rhombohedral Al4C3, (0001) plane strained biaxially by -1.5%
functional: PET-OMAD-S (machine-learned potential)
E_strain: 7.100 meV per atom
mean in-plane stress (negative in compression): -6.785 GPa

ordered CdS0.5Se0.5 (R3m, rhombohedral), (0001) plane strained biaxially by -2%
functional: Stillinger-Weber (force field)
lowest zone-center optical phonon frequency (negative if imaginary): 85.21 cm⁻¹